Simulation summary

Task: estimate the N12 result for cubic AuPdSn (F4̄3m, no. 216).
Answer: DOS near EF (about ±0.2 eV) 0.473 states/eV per atom and mean Fermi velocity ⟨vF⟩ 9.188 10⁵ m/s

Q: What does GGA-PBEsol give for orthorhombic Ag₂AuCu₅ (Cmmm, no. 65)?
A: The V/N is 13.5 Å3/atom.

Q: What does GGA-PBEsol give for monoclinic NbZn (P2₁/m, no. 11)?
A: The bulk modulus K is 154 GPa.

Task: estimate the HSE06 result for NaMoTl2F6 (Fm-3m).
Answer: largest single-site spin moment (m_max) 1.988 μB